Computed values

- Tl4F3Br [Pmmm]: HSE crystallographic density Dx 7.303 g/cm^3, average nearest-neighbor distance 2.853 Å, unit cell dimension a 4.107 Å, lattice parameter b 6.228 Å, c-axis lattice parameter 8.485 Å, mean distance between the Tl site and its first-shell neighbors 2.932 Å
- ScCoSiC [Pmc21]: r²SCAN crystallographic density Dx 4.394 g/cm^3, average nearest-neighbor distance 1.983 Å, unit cell dimension a 3.500 Å, lattice parameter b 5.180 Å, c-axis lattice parameter 18.01 Å, mean distance between the Si site and its first-shell neighbors 1.820 Å
- CuFeAg2Sb2O8 [P-4, #81]: GGA-PBEsol crystallographic density Dx 5.790 g/cm^3, average nearest-neighbor distance 1.981 Å, unit cell dimension a 5.800 Å, c-axis lattice parameter 6.025 Å, average Sb-site bond length (4 nearest neighbors) 1.914 Å
- PbZnTe2 [P4/mmm, #123]: GGA-PBEsol crystallographic density Dx 7.691 g/cm^3, average nearest-neighbor distance 3.049 Å, unit cell dimension a 4.323 Å, c-axis lattice parameter 6.097 Å, average Zn-site bond length (6 nearest neighbors) 3.054 Å
- TlIr2Sc4 [R-3m, #166]: r²SCAN crystallographic density Dx 9.027 g/cm^3, average nearest-neighbor distance 2.736 Å, unit cell dimension a 4.671 Å, c-axis lattice parameter 22.45 Å, average Tl-site bond length (14 nearest neighbors) 3.092 Å
- Mn3GeN2 [P63/mmc]: r²SCAN crystallographic density Dx 6.459 g/cm^3, average nearest-neighbor distance 2.186 Å, unit cell dimension a 2.994 Å, c-axis lattice parameter 17.58 Å, mean distance between the Mn site and its first-shell neighbors 2.093 Å
- Ag5SbO4Te [P4/nmm, #129]: r²SCAN crystallographic density Dx 7.147 g/cm^3, average nearest-neighbor distance 2.184 Å, unit cell dimension a 7.349 Å, c-axis lattice parameter 7.338 Å, average Te-site bond length (4 nearest neighbors) 2.679 Å
- zinc-blende SiGe: r²SCAN crystallographic density Dx 3.926 g/cm^3, average nearest-neighbor distance 2.401 Å, unit cell dimension a 5.544 Å, average Si-site bond length (4 nearest neighbors) 2.401 Å